DFT results

crystal & space group & case & theory & electron affinity [eV] \\
\hline
InBr2 & Pnna & (001) surface, 5.2 Å film & DFT-PBEsol & 3.73 \\